PBEsol on HSE06 geometries run on ferroelectric orthorhombic hafnia, oxygen divacancy, charge +1, spin 1/2, on the O site with 3 Hf at a mean 2.10 Å and the O site with 4 Hf at a mean 2.18 Å, about C1 symmetry, nucleus: Hf with 5 O at 2.03 to 2.22 Å, 3.85 Å from the atom with the most spin (remark: hardly checked against measurements for such a metal; the electron may be partly the host's own; the orbital term is left out, and may be large; the isotropic part lacks core polarization) finished: Hf-177 isotropic HFCC = 42.1 MHz, dipolar ¹⁷⁷Hf hyperfine coupling constant T (A∥ = a_iso + 2T) = 7.37 MHz